Computed values

When cubic CsPbF3 (Pm-3m) (+1% biaxial strain in the (001) plane) is calculated with MACE-MPA-0 (machine-learned potential), the total energy per atom referenced to zero strain is 1.274 meV/atom and the mean in-plane normal stress in the tension-positive convention is 0.846 GPa.
When ZrVTe8 (P422) is calculated with PBEsol, the electronic DOS in a window of about ±0.2 eV centered on the Fermi energy is 0.381 states/eV per atom, the spin polarization near the Fermi level is 17.03 % and the largest on-site spin moment is 0.626 Bohr magnetons.